First-principles data

We ran DFT-PBEsol on ordered PbS₀.₄Se₀.₆ (I4/mmm, no. 139) and found that its elastic stiffness constant C33 is 142.2 GPa, its elastic stiffness constant C44 is 18.12 GPa, its polycrystalline Poisson's ratio ν (Hill average) is 0.266, its polycrystalline longitudinal sound velocity is 3.467 km/s, its speed of sound (shear waves, polycrystal) is 1.959 km/s and its elastic-constant Debye temperature T_D is 215.2 K.